Simulation summary

- B4 Co2 Mn1 (#71): DFT-r2SCAN root-mean-square Fermi velocity 2.81 10⁵ m/s, excess of the majority spin's squared plasma frequency over the minority's 0.0 eV²